Simulation summary

rutile stannic oxide (space group #136), In–Ga defect pair (In_Sn–Ga_Sn), charge -1, spin 1/2, about Cs symmetry, nucleus: Sn with 6 O at 2.05 to 2.09 Å, 3.61 Å from the atom with the most spin | HSE06 hybrid DFT (remark: the isotropic part lacks core polarization) | smallest-magnitude principal value of the ¹¹⁹Sn hyperfine tensor 15.4 MHz | intermediate-magnitude principal component of the tin-119 hyperfine interaction 16.5 MHz | tin-119 hyperfine tensor eigenvalue with the largest absolute value 17.0 MHz
diamond cubic elemental silicon (space group #227), Sn–Pt defect pair (Sn_Si–Pt_Si), charge -1, spin 1/2, about C1 symmetry, nucleus: Sn with 3 Si at 2.55 to 2.56 Å and 1 Pt at 2.56 Å, part of the defect, 2.56 Å from the atom with the most spin | HSE06 hybrid DFT (remark: sensitive to the k-mesh; the isotropic part lacks core polarization) | smallest-magnitude principal value of the ¹¹⁹Sn hyperfine tensor 98.3 MHz | intermediate-magnitude principal component of the tin-119 hyperfine interaction 103 MHz | tin-119 hyperfine tensor eigenvalue with the largest absolute value 106 MHz